DFT results

Within DFT-HSE06, Ti6BP2 [P-62m] is found to have a bulk modulus of 180 GPa.
In5ZnY [P4/mmm] was studied in DFT-HSE06, where its volume equals 24.6 Å³/atom.
Within DFT-r2SCAN, SnScMg2 [P4/mmm] (at 4 GPa) is found to have a volume of 20.4 Å³/atom.
ordered In0.4Ga0.6N [I-4m2] was studied in GFN1-xTB (tight binding), where its volume equals 14.4 Å³/atom.
MgCd3O4 [P-43m] (+1.5% uniaxial strain along [110], other dimensions held) was studied in DFT-PBEsol, where its calculated band gap equals 0.39 eV.
Within DFT-PBEsol, Mg2CaSb2 [P-3m1] (at 4 GPa) is found to have a bulk modulus of 59 GPa.
Within DFT-PBEsol, orthorhombic tridymite (silicon dioxide) [C2221] (+0.5% biaxial strain in the (001) plane) is found to have an energy relative to the unstrained cell of 0.140 meV/atom and a mean in-plane stress, positive in tension of 0.299 GPa.
NbIr3 [Pm-3m] (+1% uniaxial strain along [111]) was studied in DFT (LDA), where its density of states within about 0.2 eV of the Fermi level equals 0.411 states/eV per atom and its mean Fermi velocity equals 5.988 10⁵ m/s.
V3AlO6 [R3] was studied in DFT-PBEsol (remark: not the ground state; without LO-TO splitting), where its highest zone-center phonon frequency equals 645 cm-1.
Within DFT-PBEsol, CaY2Ru [P4/mmm] is found to have a formation energy of -0.18 eV/atom.
Within DFT-r2SCAN, Hf3CO2 [Immm] (+1% biaxial strain in the (001) plane) is found to have a volume of 12.2 Å³/atom.
Within AM05, PbNi5 [R32] is found to have a volume of 12.2 Å³/atom.